Computed values

When cubic Li3SeO4F (space group P-43m) is calculated with DFT-PBEsol, the softest optical mode frequency at q = 0 (negative if unstable) is -167.6 cm-1, the mean clamped-ion dielectric constant is 2.887, the direction-averaged n(0) is 1.699 and the birefringence n_∥ − n_⊥ relative to the optic axis is 0.000.